| Crystal | Case | Method | Remark | Result |
|---|---|---|---|---|
| a free-standing (111) film of 3 cation layers cut from polar orthorhombic (Pca21) Hf0.5Zr0.5O2 | polar axis c, Hf and Zr in alternate planes, with 1 × (OH⁻ added on the positive face and H⁺ added on the negative face) per 45 Å² cell | r²SCAN+rVV10 | not checked against measurements | relative polar displacement (film center/bulk, along P_bulk) 108 %; size of the in-plane polar shift between the cation and anion sublattices in the middle of the film 0.251 Å; polar displacement Δz (cation minus anion) in the central layers of the slab, toward the positive surface 0.189 Å |
| reaction Ti(N(CH3)2)2(HCl)(NH2)Cl* → Ti(N(CH3)2)2(NH2)Cl* + HCl* on N/Ti-terminated TiN(100) | - | harmonic transition-state theory on r²SCAN+rVV10//rev-vdW-DF2 | the same calculation in rev-vdW-DF2 missed its lab check on barriers; freeing the products takes more than this barrier; only an estimate, as no saddle converged; a reactant or product has no intact minimum | log10 of the rate constant of the forward reaction in s⁻¹ at 200 °C 10.4; log10 of the rate constant of the forward reaction in s⁻¹ at 300 °C 10.8; log10 of the rate constant of the forward reaction in s⁻¹ at 400 °C 11.1 |
| an isolated pair of neutral N and Rh atoms | lowest electronic state found, head-on collision, by centre-of-mass energy | scalar-relativistic MP2 | not checked against measurements | minimum internuclear distance at a collision energy of 10 eV 1.128 Å; minimum internuclear distance at a collision energy of 30 eV 0.992 Å; minimum internuclear distance at a collision energy of 100 eV 0.805 Å; minimum internuclear distance at a collision energy of 300 eV 0.628 Å; minimum internuclear distance at a collision energy of 1000 eV 0.4268 Å; minimum internuclear distance at a collision energy of 3000 eV 0.2773 Å |
| amorphous 1:2:1 indium-gallium-zinc oxide | O atom (bonded to 3 Ga; 3.89 Å from the defect) at interstitial H (charge +1; as a hydroxyl; nearest metals Zn at 2.4 Å, Zn at 2.5 Å, Zn at 2.7 Å, Ga at 3.1 Å and Ga at 3.1 Å) | HSE06 on r²SCAN geometries | such values missed their lab check; a learned potential made the glass | oxygen-17 quadrupolar coupling C_Q 6.11 MHz |
| hexagonal gallium nitride | Mo incorporated on the Ga sublattice, net charge: +1, number of unpaired electrons: 2 | GGA-PBEsol | from a small supercell, whose images affect the defect strongly | shortest Mo–N distance around Mo (×3) 1.97 Å; stretching force constant between molybdenum and each of its 3 nearest nitrogen atoms 11.9 eV/Å²; Mo–N distance (4th nearest N atom) 2.01 Å; Mo–N stretching force constant for the 4th nearest N atom 10.2 eV/Å² |
| RhCl(PF₃) on CN/Rh(111) at a precoverage of 2.0 CN/nm² | surface cell area 1.01 nm² | r²SCAN+rVV10//rev-vdW-DF2 | the same calculation in rev-vdW-DF2 missed its lab check on clean surfaces; the slab's lower magnetic state isn't used | formation energy E_f with respect to solid rhodium and gaseous HCl, HF, PH₃ and H₂ -4.27 eV; change in adsorption energy relative to the clean surface (positive = weaker binding) -0.41 eV |
| the aqueous cleavage of the Si-C bond of Si(OH)3-CH2Cl (a cluster model of a low-k film, as made or after a plasma) by HF2⁻ | 3 further explicit waters, etchant at 1 mol/L, associative path | LC-ωPBE-D3(BJ)/SMD//B3LYP-D4 | this method missed its lab check | reactant-complex free energy at 25 °C, referenced to the free reactants 12.3 kJ/mol; free energy of TS1 (Si–F formation with H transfer) relative to the isolated reactants at 25 °C 58.4 kJ/mol; Gibbs free energy of the intermediate (adduct) relative to the separated reactants at 25 °C 41.1 kJ/mol; relative Gibbs energy of TS2 at 25 °C (Si-C cleavage and 3 H transfers, separated reactants = 0) 148.4 kJ/mol; relative free energy of the product complex (PC) at 25 °C, with the sum of the isolated reactants set to zero -84.9 kJ/mol |
| an O vacancy near the interface of Hf0.5Zr0.5O2/SiO2 on Si(001) | 2.8 Å into the amorphous Hf0.5Zr0.5O2 from interface 3, the second interface of SiO2 with Hf0.5Zr0.5O2, at a site bonded to 1 Hf + 3 Zr | HSE06 | one site in one model; the defect moves or rebonds away from this site; a lower structure may be missing; this method missed its lab check; includes rebonding | ΔQ (+2/0) 14.5 amu^½ Å |
| O_i in an Ru(0001)/a-Al₂O₃/Ru(0001) stack | 1.4 Å from the terminating plane of the electrode at interface 2, density per area 10.5×10¹³ cm⁻² | GGA-PBEsol | one site in one model; only its sign was checked against measurements | ΔΦ_B,n (> 0 when the effective work function increases) -0.06 eV |
| (303̄2) symmetric tilt boundary about the [12̄10] axis in hexagonal close-packed Re | - | RPBE | the same calculation in r2SCAN missed its lab check | grain boundary energy 1.259 J m-2 |
| H2O adsorbed on Al/Co-terminated CoAl(110) | - | r²SCAN+rVV10//rev-vdW-DF2 | the same calculation in rev-vdW-DF2 missed its lab check on binding energies; the slab's lower magnetic state isn't used | Gibbs adsorption energy within the harmonic approximation at 200 °C and 10 Pa 0.58 eV; Gibbs adsorption energy within the harmonic approximation at 300 °C and 10 Pa 0.79 eV; Gibbs adsorption energy within the harmonic approximation at 400 °C and 10 Pa 0.99 eV |
| gas-phase fragmentation pathway [WF]⁺ → [F]⁺ + W | - | ωB97M-V//ωB97X-D3(BJ) | not checked against measurements; includes a large, rough spin-orbit shift; a ground state's spin is unsure | dissociation energy D_0 14.92 eV |
| F + Re system (two neutral atoms in free space) | most stable electronic state found | scalar-relativistic r²SCAN | - | highest occupied one-electron energy level at an internuclear separation of 0.2 Å -5.08 eV; highest occupied one-electron energy level at an internuclear separation of 0.25 Å -5.16 eV; highest occupied one-electron energy level at an internuclear separation of 0.3 Å -4.63 eV; highest occupied one-electron energy level at an internuclear separation of 0.35 Å -4.12 eV; highest occupied one-electron energy level at an internuclear separation of 0.4 Å -4.15 eV; highest occupied one-electron energy level at an internuclear separation of 0.45 Å -4.13 eV |
| gas-phase oxidative addition WCp2 + SiH2Cl2 → WH(SiHCl2)Cp2 | - | ωB97X-D3(BJ) | - | W Hirshfeld charge (product) 0.15 e |
| Al(CH₃)I* ⟶ Al(CH₃)* + I* at the Al-terminated (110) facet of γ-phase TiAl | - | optB88-vdW//rev-vdW-DF2 | the same calculation in rev-vdW-DF2 missed its lab check | transition-state energy relative to the adsorbed reactant 0.01 eV |
| amorphous-phase In₂O₃ | In atom (neighbours O at 2.10, 2.14, 2.20, 2.21 and 2.32 Å; nearest metal In at 3.25 Å; 4.85 Å from the defect) at an O vacancy (charge +1; the missing O was bonded to 4 In; nearest metals In at 1.9 Å, In at 2.2 Å, In at 2.2 Å, In at 2.7 Å and In at 4.0 Å) | LAK on r²SCAN geometries | not checked against measurements; a learned potential made the glass; it may ionize in a larger cell; the isotropic part lacks core polarization; this form is never the stable one in HSE06 | ¹¹⁵In isotropic hyperfine coupling constant 76.0 MHz; smallest-magnitude principal value of the ¹¹⁵In hyperfine tensor 73.0 MHz; principal value of A(¹¹⁵In) with the second-largest magnitude 74.0 MHz; principal ¹¹⁵In hyperfine coupling constant of greatest magnitude 80.0 MHz |
| gas-phase dissociation GeHMe2Cl → GeMe2Cl + H | - | B2GP-PLYP-D3(BJ)//ωB97X-D3(BJ) | not checked against measurements | bond dissociation energy at 0 K 3.47 eV |
| clean W(110) | TaCl5 adsorbed on a full inhibitor layer of aniline (bound by aniline → C6H6N* + ½ H2; 2.0 per nm²), 1.48 nm² supercell | transition-state theory on optB88-vdW//r²SCAN+rVV10 | not checked against measurements; the inhibitors move aside, over an unknown barrier; with estimated vibrations | activation energy for molecular desorption from the Arrhenius equation at 400 °C 2.35 eV; 250 °C rate constant for desorption as the intact molecule, as log10(k/s⁻¹) -4.9; 400 °C rate constant for desorption as the intact molecule, as log10(k/s⁻¹) 0.2; 550 °C rate constant for desorption as the intact molecule, as log10(k/s⁻¹) 3.4 |
| Ca + Cs system (two neutral atoms in free space) | lowest state found, E(AB) − E(A) − E(B) | scalar-relativistic LDA | not checked against measurements | interatomic potential energy U(r) at r = 1.2 Å 91.64 eV; interatomic potential energy U(r) at r = 1.3 Å 65.48 eV; interatomic potential energy U(r) at r = 1.4 Å 47.23 eV; interatomic potential energy U(r) at r = 1.5 Å 33.91 eV; interatomic potential energy U(r) at r = 1.6 Å 24.58 eV; interatomic potential energy U(r) at r = 1.8 Å 13.01 eV |
| amorphous TiO₂ with 4.1 OH/nm² | reaction O-H* + TiCl4 → O-TiCl3* + HCl, supercell area 1.46 nm², p_gas = 10 Pa | transition-state theory on optB88-vdW//r²SCAN+rVV10 | r2SCAN+rVV10 missed its lab check on sticking probabilities; a higher saddle may lie on the way; one patch of a glass that a learned potential made | base-10 logarithm of the reverse rate coefficient in s⁻¹ at 250 °C 10.4; log10 of the reaction probability at 250 °C 0.0 |
| P + Hg system (two neutral atoms in free space) | lowest electronic state found, head-on collision, vs. center-of-mass energy | scalar-relativistic MP2 | not checked against measurements | minimum internuclear distance at a collision energy of 1000 eV 0.594 Å |
| amorphous In-Ga-Zn oxide (In:Ga:Zn = 1:3:2) | Ga atom (bonded to 4 O at 1.84 to 1.94 Å), defect-free, quenched sample 3 | HSE06 on r²SCAN geometries | such values missed their lab check; a learned potential made the glass | ⁷¹Ga quadrupolar coupling constant C_Q 33.9 MHz |
| amorphous In-Ga-Zn oxide (In:Ga:Zn = 2:1:2) | O atom (bonded to 2 In and 1 Zn; 3.31 Å from the defect) at interstitial H (charge -1; as a hydroxyl; nearest metals In at 2.6 Å, Zn at 2.7 Å, In at 2.7 Å, In at 2.7 Å and In at 2.8 Å) | HSE06 on r²SCAN geometries | such values missed their lab check; a learned potential made the glass; it may ionize in a larger cell; metals trap two of the electrons, and in HSE06 such forms are almost never as stable as charge +1; includes a lasting rearrangement of the glass | oxygen-17 quadrupolar coupling C_Q 4.51 MHz |
| O-doped wurtzite AlN with O on 6.25% of anion sites and charge-compensating vacancies on 2.08% of cation sites | (0001) film at -3% biaxial strain, Al47N45O3 cell, single domain | GGA-PBEsol | the same calculation in r2SCAN+rVV10 missed its lab check | d33,f (clamped film, out-of-plane) 2.50 pm/V |
| one additional Cl atom incorporated in an amorphous WSi₂ matrix | arithmetic mean over the sampled cells, lowest-energy position | r²SCAN | a most stable site has a host atom moved to another place, and a lower one may have been missed; a learned potential made the glass | distance from Cl to the nearest host atom 2.38 Å; coordination number of Cl 2 |
| scission of surface-bound Mo(CO)(NO) into surface-bound Mo(NO) and CO on Mo(111) | - | rev-vdW-DF2 | - | length of the breaking Mo-C bond in the transition state 2.74 Å; TS imaginary mode frequency with a frozen slab (absolute value) 12 cm^-1; Bader charge on the adsorbate in the transition state (net) -1.88 e; ZPE correction to E_a,fwd -0.02 eV |
| non-crystalline Ga-Zn oxide of metal composition Ga:Zn = 1:2 | O atom (bonded to 3 Zn; 2.73 Å from the defect) at an O vacancy holding two H (charge +2; as one H on metal and a hydroxyl; the missing O was bonded to 1 Ga and 3 Zn; nearest metals Ga at 1.9 Å, Zn at 1.9 Å, Zn at 2.1 Å, Zn at 2.8 Å and Zn at 3.3 Å) | LAK on r²SCAN geometries | such values missed their lab check; a learned potential made the glass | oxygen-17 quadrupolar coupling C_Q 4.38 MHz |
| wurtzite Al₀.₅₈₃Sc₀.₄₁₇N, 180° domain wall, (101̄0) wall plane | IDB* zigzag wall, one random alloy configuration, 216-site supercell | r²SCAN+rVV10 | - | d_mean(Al) inside a domain 1.914 Å; d_mean(Sc) inside a domain 2.096 Å; mean Al bond length at the domain wall 1.910 Å; mean Sc bond length at the domain wall 2.096 Å |
| reaction CH₃N(CH₃)CH₂C(CH₃)O* + O* → CH₃N(CH₃)CH₂C(CH₂)O* + OH* on the Cu(111) surface | - | harmonic transition-state theory on r²SCAN+rVV10//rev-vdW-DF2 | the same calculation in rev-vdW-DF2 missed its lab check on barriers | log10 of the reverse reaction rate per site in s⁻¹ at unit coverages and 300 °C 7.0 |
| gas-phase reaction ZnCl(OSiH3) → Zn(OSiH3) + Cl | - | ωB97M(2)//PBE0-D3(BJ) | - | bond dissociation enthalpy (BDE) at 298 K 432.5 kJ/mol |
| reaction of Si(NH₂)₂F-NHSiH₃ (SiN cluster model) with liquid water to break the Si-N bond | no further explicit waters, etchant at 1 mol/L, associative path | PBE0-D3(BJ)/SMD//B3LYP-D4 | this method missed its lab check | relative free energy of the product complex (PC) at 25 °C, with the sum of the isolated reactants set to zero -24.5 kJ/mol |
| CoOF + F⁺ + 2e⁻ channel in the electron ionization of gas-phase CoOF₂ | - | r²SCAN-D4//ωB97X-D3(BJ) | not checked against measurements | thermochemical threshold E_th(0 K) 20.85 eV |